Simulation summary

- Ga16Rh7Sc6 in Fm-3m, #225: DFT (r2SCAN) heat of formation -0.7 eV atom⁻¹
- ThCe2Ca3N6 in C2/m, #12: DFT (r2SCAN) effective mass of electrons 17.00 mₑ
- Sc4MgHf in P4/mmm: DFT (r2SCAN) abs. cross section per particle volume (small sphere in water, 400–700 nm) 23 μm²/μm³, abs. cross section per particle volume (small sphere in water, 700–1350 nm) 6.3 μm²/μm³
- AgMoO6As in P212121, #19: DFT (r2SCAN) 4p orbital population per As atom (occupied states) 1.1, normalized first moment of the occupied As 4p projected density of states about the VBM -5.40 eV, 2p orbital population per O atom (occupied states) 4.8, normalized first moment of the occupied O 2p projected density of states about the VBM -3.12 eV
- InBiSr2O6 in Pn-3, #201: DFT (r2SCAN) theoretical direct band gap 1.23 eV, theoretical electronic band gap Eg with SOC included 1.25 eV
- Mn2HfSe4 in P4122: r2SCAN shifted to the HSE06 gap long-wavelength limit of the optical refractive index n∞ 2.82, high-frequency dielectric constant ε∞ 7.94, refractive index at 589 nm 3.30, long-wavelength birefringence 0.011, birefringence at a wavelength of 589 nm 0.016, direct optical absorption onset E_onset at 1 μm⁻¹ 1.95 eV
- PHS2 in Pna21, #33: r2SCAN+rVV10 n-type DOS effective mass 2.0 mₑ, Nc at 300 K 7e+19 per cm³, CB1–CB2 separation 0.36 eV, hole effective mass mp* 2.6 mₑ, DOS effective mass m*_DOS (holes) 6.8 mₑ, effective DOS Nv (T = 300 K) 4.5e+20 per cm³
- C19H15F3N2 in P-1, #2: r2SCAN+rVV10 theoretical band gap 2.7 eV